Compound  Symmetry  Case  Method  Remark  Result
amorphous In-Ga oxide (In:Ga = 1:1)  -  In atom (bonded to 6 O; to 5 O without the defect; 3.99 Å from the defect) at an O vacancy holding one H (charge -1; as H on metal; the missing O was bonded to 3 In and 1 Ga; nearest metals Ga at 1.7 Å, In at 2.0 Å, In at 2.4 Å, In at 2.7 Å and In at 2.9 Å)  HSE06 on r2SCAN geometries  such values missed their lab check, which had only other elements; a learned potential made the glass; the structure isn't a minimum in HSE06; it may ionize in a larger cell; metals trap two of the electrons, and in HSE06 such forms are almost never as stable as charge +1  ¹¹⁵In NQCC (C_Q) -301 MHz
amorphous oxide with a metal composition of In:Ga:Zn = 5:1:6  -  metal with a share of the trapped electrons at interstitial H (charge -1; with two electrons trapped on metals)  LAK on r2SCAN geometries  such values missed their lab check, which had only other elements; a learned potential made the glass; most sites may ionize in a larger cell; some sites aren't minima in HSE06; most sites include a lasting rearrangement of the glass; most sites are probably less stable than at charge +1  mean absolute ¹¹⁵In NQCC (C_Q) for 34 sites occupied by In 301 MHz; smallest ¹¹⁵In NMR quadrupolar coupling magnitude C_Q among 34 sites where the atom in question is indium 85 MHz; largest ¹¹⁵In NMR quadrupolar coupling magnitude C_Q among 34 sites where the atom in question is indium 539 MHz; standard deviation (1σ) of the magnitude of the ¹¹⁵In quadrupolar coupling constant C_Q over 34 In sites 88 MHz; ¹¹⁵In C_Q magnitude (mean of the 13 sites with 3 O neighbors) 311 MHz; ¹¹⁵In C_Q magnitude (mean of the 15 sites with 4 O neighbors) 299 MHz
reactant complex (RC) of the protolysis RhCl₃(g) + PH₃(g) → Rh(PH₂)Cl₂(g) + HCl(g)  -  singlet state  ωB97X-D3(BJ)  a ground state's spin is unsure  molar entropy at 298 K and 1 bar referenced to the isolated reactants -151.3 J/(mol K)
InP  F-43m  ordered alloy with carbon at a site fraction x = 1/8 on the indium sublattice, neutral In₇CP₈ supercell, space group R3m  DFT-PBEsol  may be of another magnetic state  average lattice parameter a referred to the host unit cell 5.755 Å; averaged lattice parameter α (host-cell basis) 88.56 deg; mean lattice angle β of the host cell 88.56 deg; mean cell angle γ of the host's cell 88.56 deg
4 layers of GaS stacked AbbA CaaC AccA CaaC (anion sites in capitals)  -  stacking listed bottom to top, anions in uppercase  DFT (LDA)  not checked against measurements  valence band edge E_v relative to the vacuum above the top surface -5.822 eV; conduction band edge E_c relative to the vacuum level on the upper side -4.209 eV
gas-phase ligand exchange Ru(MeCp)2 + AlCl3 → Ru(MeCp)Cl + Al(MeCp)Cl2  -  -  ωB97X-D3(BJ)  -  reaction entropy ΔS_r (298 K, 1 bar) 46.9 J/(mol K); zero-point vibrational energy contribution to the heat of reaction -2.6 kJ mol⁻¹
amorphous oxide with a metal composition of In:Ga:Zn = 10:1:1  -  In atom (bonded to 5 O; 3.59 Å from the defect) at an O vacancy (charge +2; the missing O was bonded to 2 In and 1 Ga; nearest metals Ga at 1.3 Å, In at 2.4 Å, In at 2.5 Å, Zn at 2.9 Å and In at 3.3 Å)  DFT-r2SCAN  such values missed their lab check, which had only other elements; a learned potential made the glass; includes a lasting rearrangement of the glass  ¹¹⁵In NQCC (C_Q) 195 MHz; asymmetry η_Q of the quadrupole coupling tensor 0.80
COOH(ads) on Ir(111) with an initial acetylacetonate coverage of 1.9 per nm²  -  1.61 nm² cell, acac: acetylacetonate  RPBE//rev-vdW-DF2  the same calculation in rev-vdW-DF2 missed its lab check on clean surfaces  formation energy referenced to gas-phase H₂O, CH₄ and H₂ 1.79 eV
A-La₂O₃  -  copper-for-lanthanum substitution, charge -1, spin 1/2, about Cs symmetry, nucleus: La with 7 O at 2.36 to 2.82 Å, 4.03 Å from the atom with the most spin, mean of 2 alike  PBEsol on HSE06 geometries  -  Voronoi atomic spin population ρ 0.005 electrons
amidinate adlayer of MeC(NMe)2 on CoSi₂(110) terminated by both Co and Si  -  1.62 nm² cell, Me-amd: N,N'-dimethylacetamidinate  RPBE//rev-vdW-DF2  not checked against measurements  mean formation energy per adsorbate at 0.6 per nm², referenced to CH₄(g), NH₃(g) and H₂(g) 4.71 eV; mean formation energy per adsorbate at 1.2 per nm², referenced to CH₄(g), NH₃(g) and H₂(g) 4.80 eV; mean formation energy per adsorbate at 1.9 per nm², referenced to CH₄(g), NH₃(g) and H₂(g) 4.90 eV; mean formation energy per adsorbate at 2.5 per nm², referenced to CH₄(g), NH₃(g) and H₂(g) 4.97 eV; mean formation energy per adsorbate at 3.1 per nm², referenced to CH₄(g), NH₃(g) and H₂(g) 5.46 eV; mean formation energy per adsorbate at 3.7 per nm², referenced to CH₄(g), NH₃(g) and H₂(g) 5.93 eV
the reaction Al(iPr-amd)(C2H5)2* → Al(C2H5)2* + iPr-amd* on Al/Cu-terminated θ-CuAl2(101)  -  iPr-amd: N,N'-diisopropylacetamidinate  harmonic transition-state theory on RPBE//rev-vdW-DF2  -  log10 of the reverse rate constant in s⁻¹ at 300 °C, per site at unit coverages 6.5; reactive sticking coefficient at 300 °C (log10) -18.6
cubic GaAs  -  silicon-for-gallium substitution next to an oxygen-for-arsenic substitution, charge -1, spin 1/2, about Cs symmetry, nucleus: Si with 1 O at 1.60 Å and 3 As at 2.37 to 2.50 Å, part of the defect, 3.8 Å from the atom with the most spin  PBEsol on HSE06 geometries  this charge is never the stable one; not a gapped ground state in this method  Voronoi atomic spin population ρ 0.003 electrons
gas-phase ligand exchange between WH₃Cl₃ and SiH₄ to form WH₄Cl₂ and SiH₃Cl  -  -  PBE0-D3(BJ)//ωB97X-D3(BJ)  not checked against measurements  298 K reaction enthalpy 23.4 kJ mol⁻¹
amorphous GaZnO_x (Ga/Zn = 1/1)  -  O atom (neighbours Zn at 1.86 Å (which has 5 O), Ga at 1.88 Å (5 O), Zn at 1.94 Å (5 O)), quenched, defect-free, sample ID 8, 1 eV broadening applied, energy calibrant: measured ZnO peak  LAK with a full core hole on r2SCAN geometries  such values missed their lab check; a learned potential made the glass  E_onset (O K-edge, σ = 0.25 Mb) 532.07 eV; O K-edge XAS centroid (528–548 eV) 538.81 eV; O K-edge NEXAFS peak position (1st of 2) 534.9 eV; hν at the 2nd of 2 O K-edge absorption maxima 546.5 eV
β-Si₃N₄  -  mercury-for-silicon substitution, charge -1, spin 1/2, about Cs symmetry, nucleus: Si with 4 N at 1.68 to 1.74 Å, 1.68 Å from the atom with the most spin  PBEsol on HSE06 geometries  the isotropic part lacks core polarization  ²⁹Si isotropic hyperfine coupling constant 12.6 MHz; ²⁹Si anisotropic hyperfine parameter b (with A∥ = a + 2b) -1.29 MHz
InSb (F-43m) at a substitutional Ge doping level of 9.0×10²⁰ cm⁻³ (Sb-site dopant fraction x = 6.25%)  -  periodically repeated neutral impurity, at the pure host's r2SCAN+rVV10 lattice constants, SOC not included  TASK on r2SCAN geometries  not checked against measurements  zone-folding-corrected Fermi velocity ratio v_F(doped)/v_F(undoped band) 1.01; Fermi-surface spectral weight of the unfolded band 94 %; proportion of the band's wavefunction weight on Ge sites at E = E_F 6.0 %; projected weight of the undoped band on the atom to be replaced, at the Fermi surface 4.9 %
β-ZrF₄(100) + 1 ZrF₄ unit  -  reaction Zr(dmae)2* + 2 F* → ZrF2(dmae)2(g) (dmae = 2-dimethylaminoethoxide) at the added Zr atom (originally bonded to 6 F), surface area of 1.54 nm² per cell  ωB97M-V//r2SCAN+rVV10  not checked against measurements  energy required for desorption of the etch product 3.55 eV
MFM capacitor at V = 0 (film: Pca21 Hf₀.₅Zr₀.₅O₂ (001), both electrodes: W (110))  -  8 cation monolayers of ordered alloy, misfit taken up by straining the bcc W, abrupt interfaces, no domain walls, 1/2 ML of O added at the top interface (ML = one per outermost cation), upward polarization referred to cubic fluorite  RPBE on r2SCAN+rVV10 geometries  not checked against measurements  electric field across the film thickness (negative when opposing the polarisation) -0.2 MV/cm
gaseous La(NMe2)2(OH)⁺  -  doublet, cation of: bis(dimethylamido)(hydroxo)lanthanum  ωB97X-D3(BJ)  -  Hirshfeld charge on La 1.07 e; least positive Hirshfeld partial charge on a dimethylamido (NMe2) ligand -0.11 e; highest charge on one dimethylamino ligand from Hirshfeld population analysis 0.33 e; OH group charge (Hirshfeld) -0.28 e; Hirshfeld spin density on La 0.01; lowest spin population (Hirshfeld) on an individual dimethylamide ligand 0.04
hydroxylated m-ZrO₂(-111) with 4.5 bridging OH groups per nm²  -  reaction O-H* + AlMe2Cl → O-AlMeCl* + CH4 (first ligand exchange), A = 1.33 nm² per surface cell  ωB97M-V//r2SCAN+rVV10  r2SCAN+rVV10 missed its lab check on barriers; a lower path may exist  transition-state energy relative to the adsorbed state 0.91 eV
wurtzite AlN  P63mc  B on Al's site next to interstitial N, charge +3, Cs symmetry, local vibrational mode: the highest of 5, shared by the defect's N and B  HSE06 at r2SCAN's lattice  the structure may be metastable in r2SCAN  harmonic wavenumber ν̃ 1463 1/cm
aqueous-phase conversion of [Ru(C₂H₃O₂)(H₂O)₅]⁺ to [Ru(C₂H₃O₂)(OH)(H₂O)₄] with release of H⁺  -  ligand, in any protonation state: acetate  r2SCAN-D4/SMD//B3LYP-D4 with 12 explicit outer waters  the same calculation in ωB97M-V/SMD missed its lab check; the method's mean absolute error on like measurements is 2.6 log units  dissociation constant (pKa, 25 °C) 7.4
vacancy-compensated Gd-doped Pca2₁ HfO₂, Gd on 12.5% of cation sites and vacancies on 3.12% of O sites  -  (111) film, in-plane biaxial strain -2%, a single quasi-random Hf₂₈Gd₄O₆₂ configuration  HSE06 on r2SCAN+rVV10 geometries  not checked against measurements; 4f levels left out  theoretical VBM–CBM gap (counting any defect levels) 5.42 eV
beta-Ga2O3  C2/m  In on Ga's site next to a vacancy of Ga, charge -2, spin 1/2, on the Ga site with 4 O at a mean 1.84 Å and the Ga site with 6 O at a mean 2.00 Å, about Cs symmetry, nucleus: Ga with 4 O at 1.83 to 1.87 Å, 3.23 Å from the atom with the most spin, mean of 2 alike  DD-PBE0 on HSE06 geometries  -  nuclear quadrupole coupling constant (NQCC) of gallium-69 15.2 MHz; Voronoi atomic spin population ρ -0.001 electrons
amorphous Ga-Zn oxide (Ga:Zn = 1:2)  -  10 O atoms (those within 4 Å of the defect) at an O vacancy (charge 0; the missing O was bonded to 1 Ga and 3 Zn; nearest metals Zn at 1.4 Å, Ga at 1.7 Å, Zn at 2.5 Å, Zn at 2.7 Å and Zn at 2.8 Å)  DFT-r2SCAN  not checked against measurements; a learned potential made the glass  average initial-state O 1s core-level binding energy shift relative to the same atoms in the defect-free structure 0.03 eV
SiICH₃* → CH₃* + SiI* on the Si-terminated C49-TiSi₂(021) surface (a < c < b)  -  -  optB88-vdW//rev-vdW-DF2  the same calculation in rev-vdW-DF2 missed its lab check  activation energy (E_a) relative to the adsorbed reactant state 1.35 eV
IrSi  Pnma  dissolved Zr, rich limits set by the pure elements or spontaneous vacancies, ignoring other compounds  RPBE on r2SCAN geometries  the same calculation in r2SCAN missed its lab check; may not be converged with the cell's size; this route is in doubt  equilibrium E_a for Ir-vacancy-assisted diffusion from the ground-state site, Ir-rich 4.56 eV; Si-rich equilibrium activation enthalpy of diffusion via V_Ir, with its most stable site as the zero of energy 2.27 eV
the aqueous cleavage of the Si-O bond of Si(OH)3-OH by H3PO4  -  2 further explicit waters, etchant at 1 mol/L, associative path  LC-ωPBE-D3(BJ)/SMD//B3LYP-D4  this method missed its lab check  relative Gibbs energy of the pre-reactive complex (25 °C, separated reactants as zero) 14.9 kJ mol⁻¹; G(TS1) − G(separated reactants) for Si–O formation at 25 °C 44.5 kJ mol⁻¹; ΔG of the first intermediate (adduct) vs. separated reactants at 25 °C 39.7 kJ mol⁻¹; Gibbs energy ΔG of transition state 2 (transfer of hydrogen) relative to the infinitely separated reactants at 25 °C 51.1 kJ mol⁻¹; G(INT2, adduct) − G(separated reactants) at 25 °C 40.7 kJ mol⁻¹; Gibbs free energy of TS3 (Si-O bond cleavage) relative to the separated reactants at 25 °C 43.3 kJ mol⁻¹
single interstitial Co atom in a-SrTiO₃  -  average of the lowest-energy sites of the cells  r2SCAN+rVV10 on r2SCAN geometries  not checked against measurements; a learned potential made the glass  (3+/2+) CTL above the VBM 0.82 eV; (2+/+) CTL above the VBM 2.39 eV; (+/0) CTL above the VBM 3.25 eV
α-quartz GeO₂  P3₁21  titanium-for-germanium substitution, overall spin moment 1 μB when the defect charge is +1, 0 μB when it is 0  DFT-HSE06  the same atoms are lower as another defect; from an extrapolated curve; such barriers missed their lab check, and real ones can be far lower  classical hole capture barrier at charge 0 from the configuration coordinate diagram 0.17 eV; Marcus barrier height for hole trapping at the defect with charge 0 0.19 eV
zircon (ZrSiO₄)  -  zirconium vacancy next to a fluorine-for-oxygen substitution, charge -3, atom: F with 1 Si at 1.62 Å and 1 Zr at 2.42 Å, part of the defect  HSE06 ΔSCF on r2SCAN geometries  such values missed their lab check, which had only other elements  ΔE_B(F 1s) relative to F_O (q = +1) -2.11 eV
reaction RuCl₂(CO)₃* + AlH₂* → RuCl(CO)₃* + AlH₂Cl* on the Al/Ru-terminated RuAl(110) surface  -  -  r2SCAN+rVV10//rev-vdW-DF2  the same calculation in rev-vdW-DF2 missed its lab check; the slab's lower magnetic state isn't used  activation barrier with respect to the separately adsorbed reactants 0.95 eV